Calculated properties

1. rutile (TiO₂), complex of substitutional Ga on the Ti site and substitutional Al on the Ti site (Ga_Ti–Al_Ti), charge -1, spin 1/2, about C1 symmetry, nucleus: Al with 6 O at 1.86 to 1.96 Å, part of the defect, 1.96 Å from the atom with the most spin: DD-PBE0 on HSE06 geometries (remark: this charge is never the stable one; the isotropic part lacks core polarization) a_iso(²⁷Al) -17.9 MHz, ²⁷Al anisotropic hyperfine constant b (A∥ = a + 2b) 0.99 MHz
2. the gas-phase oxidative addition Ru(PhEt) + CH4 → RuH(PhEt)(CH3), PhEt: ethylbenzene: ωB97X-D3(BJ) (ωB97X-V for some structures) entropy change of the reaction at 298 K and 1 bar -152.3 J/(mol K), vibrational zero-point term in Δ_rH 3.1 kJ/mol
3. the gas-phase insertion ZrF4 + SiF2 → Zr(SiF3)F3: ωB97X-D3(BJ) length of the first reactant's zirconium–fluorine bond undergoing reaction 1.90 Å, BO_Mayer(Zr–F) of the reacting bond in reactant 1 0.92, Hirshfeld stockholder charge of the first reactant's zirconium atom 1.06 e
4. the aqueous cleavage of the Ge-Ge bond of Ge(GeH3)(OH)2-GeH3 (a cluster model of germanium) by HF, 6 further explicit waters, etchant at 1 mol/L, associative path: PBE0-D3(BJ)/SMD//B3LYP-D4 (remark: this method missed its lab check) Gibbs free energy of the reactant complex relative to the separated reactants at 25 °C 12.6 kJ/mol, ΔG of TS1 for Ge-F bond formation at 25 °C with respect to the separate reactants 64.6 kJ/mol, ΔG of the first intermediate (adduct) vs. separated reactants at 25 °C 52.8 kJ/mol, Gibbs energy change from the separated reactants to transition state 2 (Ge–Ge bond scission) at 25 °C 126.2 kJ/mol, Gibbs free energy change at 25 °C from the separated reactants to the second intermediate, with the bond broken and a new group bonded to the central atom 118.8 kJ/mol, ΔG of the product complex vs. separated reactants (25 °C) 15.1 kJ/mol